Calculated properties

With HSE06, we obtain for the (Cl_O–F_i) defect complex in baddeleyite (zirconium oxide) a total spin moment for q = +2 of 0 μB, a total spin moment for q = 0 of 0 μB and a total spin moment for q = -1 of 1 μB. Calculations on the (v_O–v_Si) defect complex in orthorhombic disilicon dinitride oxide (Si2N2O) (space group Cmc21) with HSE06 (remark: v_O–v_Si(-4) may not be converged) yield a total spin moment for q = -4 of 0 μB. Calculations on Ga on Si's site next to P on Si's site in 4H-SiC (space group P63mc) with HSE06 yield a total spin moment for q = 0 of 0 μB. With HSE06, we obtain for the (Mg_In–v_In) defect complex in bixbyite indium sesquioxide (remark: Mg_In–v_In(+2) can rearrange into a lower defect; the host may rearrange around Mg_In–v_In(+2)) a total spin moment for q = +2 of 4 μB.